Q: What does r2SCANh give for rhombohedral zinc phosphorus trisulfide [R-3, No. 148]?
A: The formation energy is -0.55 eV/atom.

Q: What does r2SCAN give for LiBiP2O7 [P1]?
A: The formation energy is -2.24 eV/atom.

Task: estimate the PBE result for tetragonal ZrSrN2 [P4/nmm, No. 129].
Answer: formation energy -1.33 eV/atom

Q: What does PBE give for monoclinic Ba2TlI5 [Cc, No. 9]?
A: The formation energy is -1.51 eV/atom.

Task: estimate the r2SCAN+rVV10 result for trigonal CrTeCl [P3m1, No. 156].
Answer: formation energy -0.94 eV/atom

Q: What does r2SCAN+U+rVV10 give for monoclinic Ba4MnCrO10C2 [C2, No. 5]?
A: The formation energy is -2.49 eV/atom.

Task: estimate the r2SCAN+rVV10 result for rhombohedral Hf2LuNaO6 [R3, No. 146].
Answer: formation energy -3.56 eV/atom

Task: estimate the r2SCAN result for monoclinic MnNi3Li3O8 [C2/m, No. 12].
Answer: formation energy -1.66 eV/atom